First-principles data

Compound, Case, Theory, Remark, Enthalpy of the doublet transition state relative to the separated reactants at 298 K [kJ/mol]
"gas-phase abstraction Ni(N,N,N',N'-tetramethylethylenediamine)Cl2 + F → Ni(CH3N(CH3)CH2CHN(CH3)CH3)Cl2 + HF", tmeda: tetramethylethylenediamine, r2SCAN-D4//ωB97X-D3(BJ), "the same calculation in ωB97M-V missed its lab check on activation energies; spin-contaminated; part of the path wasn't followed, so the barrier may be higher", -146.3